{"formula": "(210) slab in vacuum with 16 cation layers cleaved from bulk rock-salt MgO (space group Fm-3m)", "case": "(2×1) surface cell of 39 Å², 2 H2O adsorbed per side", "xc": "r2SCAN+rVV10", "remark": "not checked against measurements", "energy relative to the bulk rock salt (Fm-3m) phase and free H2O at 0 K [meV per cation]": 51.3}